Computed values

| Crystal | Symmetry | System | Functional | Result |
|---|---|---|---|---|
| ordered Hf0.5Zr0.5H2 | R-3m | - | PET-MAD-S 1.6 (machine-learned potential) | C44 23.48 GPa; ν_VRH 0.388; speed of sound (longitudinal, polycrystalline) 4.054 km s⁻¹; transverse elastic wave velocity in the polycrystal 1.732 km s⁻¹; elastic-constant Debye temperature TD 280.2 K |
| MgSn2I6 | P-31m | - | PET-OMat-S+D3(BJ) (machine-learned potential) | C44 15.72 GPa; maximum phonon frequency at Γ (simulation cell) 184.8 cm^-1; ν_VRH 0.333; speed of sound (longitudinal, polycrystalline) 2.844 km s⁻¹; transverse elastic wave velocity in the polycrystal 1.422 km s⁻¹; elastic-constant Debye temperature TD 141.2 K |
| Fe2Co2NiPd | P3m1 | superlattice, 1/1 stacking | EAM (force field) | C44 47.32 GPa |
| FePdNi2 | P4/mmm | - | EAM (force field) | C44 82.05 GPa; ν_VRH 0.340; speed of sound (longitudinal, polycrystalline) 4.774 km s⁻¹; transverse elastic wave velocity in the polycrystal 2.349 km s⁻¹; elastic-constant Debye temperature TD 340.6 K |
| InGaB2P2Sb2 | P3m1 | superlattice, 1/1 stacking | PET-MAD-S 1.6 (machine-learned potential) | C44 33.21 GPa; ν_VRH 0.250; estimated Vickers hardness (empirical correlation) 7.458 GPa; speed of sound (longitudinal, polycrystalline) 5.341 km s⁻¹; transverse elastic wave velocity in the polycrystal 3.083 km s⁻¹; elastic-constant Debye temperature TD 372.7 K |
| TiMoSeS | P3m1 | - | PET-OMAD-S (machine-learned potential) | C44 157.4 GPa |
| AgCuAl | I4mm | - | MACE-MPA-0 (machine-learned potential) | C44 63.03 GPa; ν_VRH 0.394 |